Computed values

Compound & Symmetry & Case & Method & Work function [eV] \\
\hline
AgSb2F12 & P-1 & sheet, 2 layers & r2SCAN+D4 & 9.88 \\